Calculated properties

Task: estimate the DFT-r2SCAN result for Au4Cu2ZrPbTe8 (Amm2, no. 38).
Answer: electronic DOS in a window of about ±0.4 eV centered on the Fermi energy 0.524 states/eV per atom and formation energy referenced to the I-42m phases of Au2CuPbTe4 and Au2CuZrTe4 0.616 meV atom⁻¹

Q: What does OFR2 give for IrGa4Al (I4/mcm, no. 140)?
A: The electronic DOS in a window of about ±0.4 eV centered on the Fermi energy is 0.366 states/eV per atom.

Q: What does HISS give for Mg substituting for Fe in FeV2O4 (Fd-3m) (1 in 4) (remark: doubtful: the cell isn't fully relaxed)?
A: The electronic DOS in a window of about ±0.4 eV centered on the Fermi energy is 0.000 states/eV per atom, the net magnetic moment of the simulation cell (spin only) is 4 μB and the maximum atom-resolved spin moment is 3.486 μB.

Task: estimate the DFT-r2SCAN result for Ga incorporated on the Mo sublattice (GaMo) in Ba2NbMoO6 (Fm-3m, no. 225) (1 in 4).
Answer: electronic DOS in a window of about ±0.4 eV centered on the Fermi energy 0.092 states/eV per atom, spin polarisation in the vicinity of the Fermi level 35.02 %, net magnetic moment of the simulation cell (spin only) 8.779 μB and maximum atom-resolved spin moment 1.683 μB

Task: estimate the r²SCAN+rVV10 result for trigonal BaSi2 (P-3m1).
Answer: electronic DOS in a window of about ±0.4 eV centered on the Fermi energy 0.292 states/eV per atom

Q: What does DFT-r2SCAN give for the neutral C interstitial (C_i) in Ti2PtCu (P4/mmm, no. 123) (32-atom cell)?
A: The electronic DOS in a window of about ±0.4 eV centered on the Fermi energy is 0.991 states/eV per atom.

Q: What does OFR2 give for C incorporated on the N sublattice (CN) in antiperovskite Fe3PtN (25% C)?
A: The electronic DOS in a window of about ±0.4 eV centered on the Fermi energy is 0.823 states/eV per atom, the spin polarisation in the vicinity of the Fermi level is -58.30 %, the net magnetic moment of the simulation cell (spin only) is 32.85 μB and the maximum atom-resolved spin moment is 2.602 μB.

Task: estimate the DFT (LDA) result for Ir incorporated on the W sublattice (IrW) in omega-WB2 (1 in 16).
Answer: electronic DOS in a window of about ±0.4 eV centered on the Fermi energy 0.277 states/eV per atom

Q: What does rev-vdW-DF2 give for Ba2CaReO6 (I4/m, no. 87)?
A: The electronic DOS in a window of about ±0.4 eV centered on the Fermi energy is 0.439 states/eV per atom.

Task: estimate the DFT (LDA) result for Al incorporated on the Si sublattice (AlSi) (site 2 of 5) in Ge6Si5C (Pmm2, no. 25) (1 in 20).
Answer: electronic DOS in a window of about ±0.4 eV centered on the Fermi energy 0.100 states/eV per atom

Task: estimate the DFT (LDA) result for a neutral Sr-site vacancy (VSr) in SrFeRhAs2 (I-4m2, no. 119) (25-atom cell).
Answer: electronic DOS in a window of about ±0.4 eV centered on the Fermi energy 0.507 states/eV per atom

Task: estimate the r²SCAN+rVV10 result for a neutral Ge-site vacancy (VGe) in Mo2Ru3Si3Ge2 (P2/m, no. 10) (30-atom cell).
Answer: electronic DOS in a window of about ±0.4 eV centered on the Fermi energy 0.485 states/eV per atom